Ru(CH2CHCHCH2)(CO)3* → Ru(CH2CHCHCH2)(CO)2* + CO* on Ru(0001) with 7.5 CO/nm² preadsorbed, 1.59 nm² cell
functional: optB88-vdW//rev-vdW-DF2
remark: the same calculation in rev-vdW-DF2 missed its lab check on clean surfaces' barriers; the saddle has no imaginary mode on a rigid slab; it binds differently on the clean surface
TS energy shift, covered minus clean surface, gas-referenced: 0.47 eV

dissociation of adsorbed AlH(CH3)2 into adsorbed AlH(CH3) and CH3 on the Al/Sc-terminated Al3Sc(111) surface bearing 5.2 I atoms per nm², 1.16 nm² cell
functional: RPBE//rev-vdW-DF2
remark: only an estimate, as no saddle converged; it binds differently on the clean surface
TS energy shift, covered minus clean surface, gas-referenced: 1.31 eV

the reaction HCOOH* → HCOO* + H* on Ir(111) precovered with 1.9 acac per nm², 1.61 nm² cell, acac: acetylacetonate
functional: RPBE//rev-vdW-DF2
remark: the clean surface's cell may differ in width
TS energy shift, covered minus clean surface, gas-referenced: -0.10 eV

the reaction Si3H8* → SiH3SiH2SiH2* + H* on Ni/Si-terminated NiSi(111) precovered with 1.7 CH2CHCH2 per nm², 1.16 nm² cell
functional: RPBE//rev-vdW-DF2
remark: the saddle has no imaginary mode on a rigid slab; the saddle is mainly another motion than the bond's breaking; it binds differently on the clean surface
TS energy shift, covered minus clean surface, gas-referenced: 0.17 eV

the reaction Rh(C2H4)2(acac)* → Rh(C2H4)2* + acac* on Rh(111) precovered with 5.7 NH per nm², 1.57 nm² cell, acac: acetylacetonate
functional: r²SCAN+rVV10//rev-vdW-DF2
remark: the same calculation in rev-vdW-DF2 missed its lab check on clean surfaces' barriers; the barrier may be far too high, as the path may not begin at the reactant's lowest pose; the slab's lower magnetic state isn't used; it binds differently on the clean surface
TS energy shift, covered minus clean surface, gas-referenced: 1.77 eV

reaction MoHCp(CO)3* → MoH(CO)3* + (Cp)* on Mo(110) precovered with 9.1 NH per nm², 1.75 nm² cell
functional: r²SCAN+rVV10//rev-vdW-DF2
remark: the same calculation in rev-vdW-DF2 missed its lab check on clean surfaces' barriers; the layer has a lower arrangement that the search missed; the barrier may be far too high, as the path may not begin at the reactant's lowest pose; only an estimate, as no saddle converged; the clean surface's value is doubtful
TS energy shift, covered minus clean surface, gas-referenced: 1.87 eV